Computed values

Crystal & Space group & Case & Theory & Theoretical energy gap [eV] \\
\hline
hexagonal intermetallic MgTi5(11-20) surface & No. 187 & 5.8 Å film & HSE06 hybrid DFT & 0.00 \\
monoclinic Zr3TaSe7Te & No. 8 & 2D slab, 2 layers & MS-B86bl & 0.00 \\